Calculated properties

r2SCAN+rVV10 run on Ca1 S6 Sr5 (space group C2/m), at a temperature of 300 K finished: frequency at 50% cumulative lattice thermal conductivity for 100 nm grains = 76 cm^-1, frequency at 90% cumulative lattice thermal conductivity for 100 nm grains = 147 cm^-1